DFT results

O diffusion along the (10-13)[1-210] symmetric tilt grain boundary in hcp Ru | PBEsol (remark: the same calculation in r2SCAN missed its lab check) | interstitial O Em ∥ [12̄10] 0.61 eV | interstitial O Em ∥ [303̄2̄] 2.09 eV